DFT results

According to r²SCAN+U, cubic Co2Pd2O7 [Fd-3m] has an unscreened Drude plasma energy of 1.87 eV, a ħω of the lowest plasmon of 7.36 eV, an αs (opaque sample) of 67 %, a visible transmittance T_vis at a film thickness of 10 nm of 64 % and an average interband ε₂ between 800 and 2500 nm of 11.